Simulation summary

PuZrB4 (space group P6/mmm); r2SCAN; modulus of the boron nuclear quadrupole coupling e²Qq/h 0.282 MHz; position of the highest-frequency peak in the boron NQR spectrum 0.142 MHz
BaZnBe2O4 (space group P-62c); r2SCAN; modulus of the zinc nuclear quadrupole coupling e²Qq/h 64.5 MHz; position of the highest-frequency peak in the zinc NQR spectrum 19.4 MHz; Vzz(Be) -0.25 ×10²¹ V/m²; asymmetry parameter η of the Be EFG tensor 0.00; modulus of the beryllium nuclear quadrupole coupling e²Qq/h 0.325 MHz; position of the highest-frequency peak in the beryllium NQR spectrum 0.162 MHz